Simulation summary

Compound & Symmetry & Case & Functional & Remark & Surface energy [J/m²] \\
\hline
Rb2HOBr & P21/m & (010) surface, 8.8 Å film & DFT (LDA) & doubtful: it includes the strain energy of another functional's geometry & 0.29 \\